First-principles data

| formula | space group | system | functional | remark | formation energy with Fermi level at valence band top (charge -1) [eV] | formation energy with Fermi level in mid gap [eV] |
|---|---|---|---|---|---|---|
| Al1 Ga1 Sb2 | #115 | Be-on-Ga substitution (Be_Ga), chemically ordered alloy, growth conditions giving the lowest formation energy, Δμ(Be) = 0 eV, Δμ(Ga) = -0.41 eV with respect to elemental Be and Ga | r2SCAN+rVV10 with HSE06 band edges | not checked against measurements | 0.68 | 0.13 |